First-principles data

Compound; Space group; System; experiment; Method; Remark; Result
β-V2Zn2O7; C2/m; at 6 GPa; -; PBE; -; "unit-cell edge length a 6.442 Å; lattice constant b 8.448 Å; c-axis length 4.975 Å; volumetric mass density 4.351 g cm⁻³; mean NN distance 1.770 Å; shortest center-to-vertex distance in the O coordination polyhedron 1.704 Å"
ScIn2GaO6; R3; -3.6% biaxial strain in the (0001) plane; -; PBE; -; "unit-cell edge length a 5.192 Å; c-axis length 14.92 Å; volumetric mass density 6.298 g cm⁻³; mean NN distance 2.015 Å; shortest center-to-vertex distance in the Sc coordination polyhedron 2.032 Å; longest Sc–neighbour distance in the first coordination sphere 2.168 Å"
MoW5N6; P-6m2; -; -; PBE; -; "unit-cell edge length a 2.870 Å; c-axis length 17.42 Å; volumetric mass density 14.69 g cm⁻³; mean NN distance 2.190 Å; shortest center-to-vertex distance in the W coordination polyhedron 2.158 Å; longest W–neighbour distance in the first coordination sphere 2.213 Å"
Mo3W2Al; Pm; -1% biaxial strain in the (100) plane; -; r²SCAN; -; "unit-cell edge length a 2.758 Å; lattice constant b 4.403 Å; c-axis length 7.627 Å; volumetric mass density 12.24 g cm⁻³; mean NN distance 2.677 Å; shortest center-to-vertex distance in the Mo coordination polyhedron 2.663 Å"
ordered InSe0.125S0.125Te0.75; Cmm2; +3% uniaxial strain along [010]; -; PBE; -; "unit-cell edge length a 7.106 Å; lattice constant b 12.44 Å; c-axis length 12.01 Å; volumetric mass density 5.614 g cm⁻³; mean NN distance 2.928 Å; shortest center-to-vertex distance in the Te coordination polyhedron 2.852 Å"
ZrSSe; C2/m; -0.75% uniaxial strain along [010]; -; PBE+D3(BJ); -; "unit-cell edge length a 13.38 Å; lattice constant b 3.662 Å; c-axis length 6.385 Å; volumetric mass density 4.858 g cm⁻³; mean NN distance 2.586 Å; shortest center-to-vertex distance in the Se coordination polyhedron 2.678 Å"
Co3CaCs4F12; P1; -; -; PBE+U; -; "unit-cell edge length a 6.350 Å; lattice constant b 6.351 Å; c-axis length 10.89 Å"
VTiO4; P21/m; -; -; PBEsol; -; "unit-cell edge length a 5.824 Å; lattice constant b 3.669 Å; c-axis length 8.940 Å; volumetric mass density 2.831 g cm⁻³; mean NN distance 1.787 Å; interaxial angle β in the conventional cell 91.48 degrees"
calcite-type FeCO3; -; spins ferromagnetic; FeCO3 (siderite, R-3c): a = 4.692, c = 15.38 Å (single crystal, X-ray diffraction), density = 3.85 g/cm³ (specific gravity of mineral); PBEsol; -; "unit-cell edge length a 4.679 Å; c-axis length 14.87 Å; volumetric mass density 4.093 g cm⁻³; mean NN distance 1.459 Å"
wurtzite Si0.5Ge0.5; -; at 2 GPa; -; r²SCAN; -; "unit-cell edge length a 3.873 Å; c-axis length 6.405 Å; volumetric mass density 4.019 g cm⁻³; mean NN distance 2.378 Å; ⟨d⟩ from the Ge site to its 4 NNs 2.382 Å"
FeSe; P4/nmm; +1.5% uniaxial strain along [110]; "unstrained FeSe (P4/nmm): density = 6.7 g/cm³ (300 K); unstrained FeSe (β, PbO structure, P4/nmm): a = 3.762, c = 5.502 Å (slight Fe excess)"; rev-vdW-DF2; doubtful; "unit-cell edge length a 3.670 Å; c-axis length 5.425 Å; volumetric mass density 6.127 g cm⁻³; mean NN distance 2.301 Å; shortest center-to-vertex distance in the Se coordination polyhedron 2.301 Å; longest Se–neighbour distance in the first coordination sphere 2.301 Å"
HfTiN; Cmmm; -; -; PBEsol; -; "unit-cell edge length a 6.957 Å; lattice constant b 7.474 Å; c-axis length 3.119 Å; volumetric mass density 9.844 g cm⁻³; mean NN distance 2.119 Å; shortest center-to-vertex distance in the Ti coordination polyhedron 2.085 Å"